DFT results

* Ga vacancy with added 3 H near the interface of amorphous SiO2 on amorphous InGaZnO4 (model 2), 2.4 Å deep in a-InGaZnO4, measured from interface 1: TASK (remark: one site in one model; the glass itself may hold the carrier; includes a wider rearrangement of the stack; an unsure charge correction; the same calculation in HSE06 missed its lab check) transition level above valence band of amorphous InGaZnO4 (+4/0) 0.14 eV